Calculated properties

rhombohedral CaLa2Au [R-3m, no. 166]; r²SCAN; volume: 37 A^3/atom
rhombohedral MnCo2Zn4 [R-3m, no. 166]; r²SCAN; mass density: 8.006 g cm⁻³
Ti4Si3Ge [Cmmm]; HSE06; volume: 15 A^3/atom
In2HfCl2Br4 [C2/m]; DD-r2SCANH; calculated energy gap: 4.3 eV
tetragonal InBSb2 [P-4m2, no. 115]; r²SCAN; cell parameter a: 4.104 Å; cell length c: 12.26 Å; mass density: 5.934 g cm⁻³; average nearest-neighbor distance ⟨dNN⟩: 2.523 Å; min. B–1NN distance: 2.386 Å; distance from boron to the furthest atom in its first coordination sphere: 2.392 Å
HfTe [I41md]; LDA; energy relative to the P-6m2 phase: 23.03 meV per atom
tetradymite-type Hf2PTe2; r2SCAN+D3(BJ)-ATM; mean density of states in a window of roughly ±0.2 eV centred on EF: 0.305 states/eV per atom
D022 VAl3, -0.5% isotropic strain within the (110) plane; HISS; volume: 14 A^3/atom
tetragonal Be2SnSiP4 [I-4, no. 82], +3% isotropic strain within the (001) plane; optB86b-vdW; calculated energy gap: 1.0 eV
orthorhombic SnS2 [Pnnm, no. 58]; optB88-vdW; volume: 28 A^3/atom
CaScS2 [P63/mmc]; PBEsol; elastic stiffness c33: 155.0 GPa; elastic stiffness c44: 58.23 GPa; Hill-averaged Poisson ratio: 0.235; isotropic aggregate VP: 6.884 km s⁻¹; transverse elastic wave velocity in the polycrystal: 4.051 km s⁻¹; Debye temperature ΘD from the average sound velocity: 497.8 K
trigonal CoNiW2Sb4 [P-3m1, no. 164]; r²SCAN; mass density: 10.91 g cm⁻³; average nearest-neighbor distance ⟨dNN⟩: 2.595 Å; cell parameter a: 3.753 Å; cell length c: 12.13 Å; average of the 6 shortest interatomic distances from the Sb site: 2.649 Å